{"formula": "SrRuO3", "sg": "Cmcm", "xc": "r2SCAN", "calculated direct gap E_g^dir [eV]": 0.55}
{"formula": "Pb2SeS", "sg": "R-3m", "xc": "r²SCAN+rVV10", "net spin moment [Bohr magnetons per atom]": 0.00}
{"formula": "Li2PtSi", "sg": "F-43m", "xc": "r2SCAN", "E_f [eV atom⁻¹]": -0.70}
{"formula": "orthorhombic BiTiTaO₆", "sg": "Pna2₁, no. 33", "xc": "r²SCANh", "remark": "without LO-TO splitting", "ω_max(Γ) [1/cm]": 880}
{"formula": "cubic La₈BiP₆S (100)", "sg": "Fm3̄m, no. 225", "xc": "r2SCAN", "surface formation energy [J m-2]": 0.61}
{"formula": "takedaite (Ca₃(BO₃)₂)", "expt.": "formation enthalpy = -3429.1 kJ/mol (298 K)", "xc": "r2SCAN", "E_f [eV atom⁻¹]": -3.15}
{"formula": "cubic LiCuO₂", "sg": "Fd3̄m, no. 227", "xc": "harmonic phonons (r²SCAN+U+rVV10, with PBEsol+U's Born charges)", "r2SCAN+U frequency of the lowest zone-center optical mode (imaginary reported as negative) [1/cm]": 190, "r²SCAN+U mean phonon frequency ⟨ω⟩ [1/cm]": 368, "phonon ω_max (r2SCAN+U) [1/cm]": 573, "r2SCAN+U ZPE [meV atom⁻¹]": 68.4, "volumetric lattice heat capacity at 298 K from harmonic phonons in vdW-corrected r2SCAN+U [MJ/(m³·K)]": 3.75}
{"formula": "orthorhombic Mo₃B₄", "sg": "Immm, no. 71", "xc": "PBEsol", "volume [Å^3/atom]": 9.5}